DFT results

AgBrCl, neutral Cl vacancy in a sheet, 36-atom host supercell
functional: r²SCAN
remark: doubtful
work function Φ: 6.55 eV

SnGe [P6_3/mmc, no. 194], (10-10) surface plane, H-passivated thin film, t = 11.2 Å
functional: MACE-MPA-0 (machine-learned potential)
E_surf with the bulk solid and H2 molecules as reference states: 0.325 J m-2

In7P6As [R3m, no. 160], Pb at the In position (site 2 of 7), 1-in-21 replacement
functional: r²SCAN+rVV10
computed HOMO-LUMO gap: 0.000 eV

Mn2Ni3Ge [R-3m, no. 166], Ga at the Ge position, 1-in-4 replacement
functional: GGA-PBEsol
near-Fermi-level density of states (DOS, window half-width ≈ 0.4 eV): 0.695 states/eV per atom
spin polarisation of the electronic states near the Fermi level: -21.58 %
net spin magnetic moment per cell: 33.11 μB
largest local spin magnetic moment μ_spin: 3.596 μB

Pt3In [C2/m, no. 12], Sn at the In position, 1-in-8 replacement
functional: r²SCAN
near-Fermi-level density of states (DOS, window half-width ≈ 0.4 eV): 0.599 states/eV per atom

MgPt5Sn [P4/mmm, no. 123], neutral Mg on the Pt site (12-fold site), 28-atom host supercell
functional: GGA-PBEsol
near-Fermi-level density of states (DOS, window half-width ≈ 0.4 eV): 0.485 states/eV per atom

Au3Cu2Zn3 [P-62m, no. 189]
functional: r²SCAN+SOC
near-Fermi-level density of states (DOS, window half-width ≈ 0.2 eV): 0.272 states/eV per atom

TiTa [Cmmm, no. 65], (010) surface plane, 8.0 Å thick
functional: HISS
computed bandgap energy: 0.00 eV

SrAg2GaSn [Imm2, no. 44]
functional: GGA-PBEsol
V/N: 22.7 Å3/atom

Ca2CuZn4Ge3 [P-4m2, no. 115], neutral interstitial Cu, 30-atom host supercell
functional: HISS
near-Fermi-level density of states (DOS, window half-width ≈ 0.4 eV): 0.187 states/eV per atom

CaCO3-IIIb
functional: GGA-PBEsol
remark: doubtful: this method may have relaxed the cell to another structure than the given one
computed largest spacing between adjacent energy levels near the Fermi level: 4.870 eV
computed HOMO-LUMO gap: 4.870 eV

Ba3LaAg4 [P4/mmm, no. 123], (110) surface plane, 13.9 Å thick
functional: GGA-PBEsol
computed bandgap energy: 0.00 eV